Calculated properties

According to LAK on r²SCAN geometries, a Ga atom (bonded to 4 O; 3.85 Å from the defect) at interstitial H (charge -1; as a hydroxyl; nearest metals In at 2.6 Å, Zn at 2.6 Å, Ga at 2.7 Å, Ga at 2.8 Å and In at 3.0 Å) in non-crystalline InGaZnO4 (remark: such values missed their lab check; a learned potential made the glass; metals trap two of the electrons, and in HSE06 such forms are almost never as stable as charge +1; includes a lasting rearrangement of the glass) has a nuclear quadrupole coupling constant C_Q of ⁷¹Ga of 17.7 MHz.